- tetragonal Zn$_3$MgTe$_4$ (I-42m, No. 121): Boltzmann equation in r2SCAN relative coherence contribution to the lattice thermal conductivity at 300 K (BTE, r2SCAN) 0.83 %, highest-to-lowest directional ratio of lattice thermal conductivity κ$_l$ at 300 K obtained by solving the BTE with r2SCAN force constants 1.06, minimum over directions of the lattice thermal conductivity κ$_l$ at 300 K from r2SCAN Boltzmann transport 12.01 W/(m K), mean relative phonon linewidth at 300 K (BTE, r2SCAN) 0.98 %, directionally averaged lattice contribution to the thermal conductivity at 300 K (DFT, r2SCAN) 12.5 W/(m K)
- monoclinic Sc$_4$GeTe$_3$ (C2/m, No. 12): r²SCAN bulk modulus B 67 GPa
- orthorhombic Nb$_2$InS$_4$ (Imm2, No. 44), wavelength: 1240, thickness: 10: r2SCAN, for the best-conducting or the mean polarisation (remark: above a zero of ε1 at 0.82 eV that is too damped to count) first plasmon energy E$_p$ (best-conducting or mean polarisation) 8.64 eV
- monoclinic PaCF (C2/m, No. 12): r²SCAN bulk modulus B 131 GPa
- Ag2SiTe2S (Cmc21): r2SCAN+rVV10 vertical energy gap from the conduction band edge to the next band up 0.45 eV, smallest separation ΔE$_{min}$ to the next band for near-edge hole states 0.18 eV, lowest hole effective mass in any crystal direction 0.36 m₀, maximum eigenvalue of the hole effective-mass tensor 2.45 m₀, magnitude of the exchange splitting of the valence band edge 0.00 eV, separation ΔE between the top valence band and the next lower band at the hole band edge 0.42 eV
- monoclinic Be$_2$Ge$_2$Sb$_3$P (C2, No. 5): r2SCAN+rVV10 magnetic moment 0.00 μB/atom
- ScTe (P63/mmc): r²SCAN theoretical density 5.63 g/cm3, energy relative to the most stable decomposition products 17 meV/atom, density of states at the Fermi level 0.59 per eV per atom; vs lab value: ScTe (hexagonal, P63/mmc): density = 5.65 g/cm³ (298 K)
- cubic HfAg$_3$Te$_4$ (P-43m, No. 215): r²SCAN bulk modulus B 15 GPa
- hexagonal Sc$_4$SbS$_3$ (P6$_3$/mmc, No. 194): r²SCAN spin polarization P of the electric current (P < 0 for minority spin) 0.00 %, lowest Drude plasma frequency in any crystal direction 1.63 eV, plasma frequency maximized over polarization directions 4.04 eV, ρλ 17.8 10⁻¹⁶ Ω m², ρ × λ (best axis) 13.1 10⁻¹⁶ Ω m², ρ × λ (worst-case axis) 62.3 10⁻¹⁶ Ω m²
- monoclinic Sn$_2$Be$_2$AsP$_3$ (C2, No. 5): r2SCAN+rVV10 theoretical density 4.34 g/cm3, energy relative to the most stable decomposition products 2 meV/atom, cohesive energy (E$_{coh}$) 3.84 eV/atom
- trigonal As$_3$Se$_2$S (P-3m1, No. 164): vdW-DF-cx E$_{form}$ -0.12 eV/atom
- NaSCN (Pnma): HSEsol magnetic moment 0.00 μB/atom
- post-perovskite IrNaO$_3$: the Boltzmann equation for a metal (on r2SCAN's electron-phonon coupling, with PBEsol's spin-orbit correction) r2SCAN electron mean free path at 300 K, including any spin-orbit correction 3.3 nm, phonon-limited electrical resistivity at 300 K (r2SCAN, including any spin-orbit correction) 74.61 μΩ cm, ρ(300 K) for 8 nm × 8 nm wire (r2SCAN, SOC-corrected where applicable) 44.7 μΩ cm, τ$_{Drude}$(300 K) 12.4 fs, resistivity along the most resistive direction divided by that along the least resistive (r²SCAN, any spin-orbit correction included) 114.91, electrical resistivity due to phonon scattering at 300 K in the direction of highest conductivity (r²SCAN plus any spin-orbit coupling correction) 41.00 μΩ cm
- chalcopyrite zinc silicon diarsenide, temperature: 300: HSE06 component of the lattice thermal conductivity tensor along c at 300 K (DFT-HSE06, BTE) 20.76 W/(m K); vs lab value: thermal conductivity = 0.14 W/(cm K) (300 K)
- triclinic K$_4$Fe(P$_3$O$_9$)$_2$·4H$_2$O (P-1, No. 2): r2SCAN+U bulk modulus B 29 GPa
- Sr2LuBiO6 (P21/c), (11-3) surface: r2SCAN+rVV10 surface energy 1.46 J/m^2